{"compound": "InNiRhMg (110) surface", "space_group": "F-43m", "system": "slab thickness = 4.4 Å", "method": "DFT-HSE06", "computed E_gap [eV]": 0.0}
{"compound": "Ta6Mo5Co", "space_group": "Immm", "system": "neutral Mo vacancy (site 3 of 3), 24-atom cell, from the pure elements", "method": "N12", "remark": "doubtful: it includes the strain energy of another functional's geometry", "defect formation energy [eV]": 3.1}
{"compound": "WSTe", "space_group": "R3m", "system": "sheet, 2 layers", "method": "DFT (LDA)", "remark": "doubtful", "conduction band minimum below the vacuum level [eV]": 3.3}
{"compound": "Ga2AlAsTeS2", "space_group": "Cm", "method": "MACE-MPA-0 (machine-learned potential)", "bulk modulus [GPa]": 47}